Calculated properties

r2SCAN predicts that F on O's site next to a vacancy of O in monoclinic ZrO2 (space group P21/c) (charge -1, on the O site with 4 Zr at 2.15 to 2.27 Å and the O site with 3 Zr at 2.05 to 2.16 Å) (remark: such values missed their lab check, which had only other elements) has an initial-state Zr 3d core-level binding energy shift relative to the pristine crystal for an atom 4.8 Å from the defect center of -0.34 eV and an initial-state Zr 3d core-level binding energy shift relative to the pristine crystal for an atom 5.2 Å from the defect center of -0.30 eV.